| Compound | Space group | Functional | Result |
|---|---|---|---|
| Ca2Ni3 | P-3m1 | DFT-PBEsol | C33 49.75 GPa; C44 8.65 GPa; Hill-averaged Poisson ratio 0.273 |
| orthorhombic GeNbTa | Fmmm | DFT-HSE06 | volume 16.8 Å^3/atom |